Simulation summary

With DFT-r2SCAN, we obtain for ZrTi₂Pd₈ (C2/m) an imaginary part of the interband dielectric function at 0.5 eV of 64, an imaginary part of the interband dielectric function at 0.75 eV of 45, an imaginary part of the interband dielectric function at 1 eV of 34, an imaginary part of the interband dielectric function at 1.25 eV of 27, an imaginary part of the interband dielectric function at 1.5 eV of 23 and an imaginary part of the interband dielectric function at 2 eV of 26.
With DFT-r2SCAN, we obtain for LaPt2Al3 (C2/m) an imaginary part of the interband dielectric function at 0.5 eV of 87, an imaginary part of the interband dielectric function at 0.75 eV of 64, an imaginary part of the interband dielectric function at 1 eV of 42, an imaginary part of the interband dielectric function at 1.25 eV of 27, an imaginary part of the interband dielectric function at 1.5 eV of 20 and an imaginary part of the interband dielectric function at 2 eV of 12.
With DFT-r2SCAN, we obtain for NbFeGa (Imma) an imaginary part of the interband dielectric function at 0.5 eV of 54, an imaginary part of the interband dielectric function at 0.75 eV of 44, an imaginary part of the interband dielectric function at 1 eV of 38, an imaginary part of the interband dielectric function at 1.25 eV of 32, an imaginary part of the interband dielectric function at 1.5 eV of 29 and an imaginary part of the interband dielectric function at 2 eV of 23.
Calculations on LaIrAl₄ (Cmcm) with DFT-r2SCAN yield an imaginary part of the interband dielectric function at 3 eV of 14 and an imaginary part of the interband dielectric function at 5 eV of 8.0.
With DFT-r2SCAN, we obtain for Sr₂NiPt₃Sn₄ (P4̄m2) an imaginary part of the interband dielectric function at 0.5 eV of 49, an imaginary part of the interband dielectric function at 0.75 eV of 61, an imaginary part of the interband dielectric function at 1 eV of 34, an imaginary part of the interband dielectric function at 1.25 eV of 23, an imaginary part of the interband dielectric function at 1.5 eV of 20 and an imaginary part of the interband dielectric function at 2 eV of 13.
With DFT-r2SCAN, we obtain for HfNb₄Ir₅ (P4/mmm) an imaginary part of the interband dielectric function at 3 eV of 28 and an imaginary part of the interband dielectric function at 5 eV of 13.
With DFT-r2SCAN, we obtain for YAuZn (P6̄2m) an imaginary part of the interband dielectric function at 3 eV of 8.5 and an imaginary part of the interband dielectric function at 5 eV of 6.9.
Calculations on La3Au4Zn2 (Amm2) with DFT-r2SCAN yield an imaginary part of the interband dielectric function at 3 eV of 9.6 and an imaginary part of the interband dielectric function at 5 eV of 6.8.